{"compound": "Bi2MgO6", "space_group": "P42/mnm", "method": "DFT-HSE06", "energy of formation [eV/atom]": -1.19}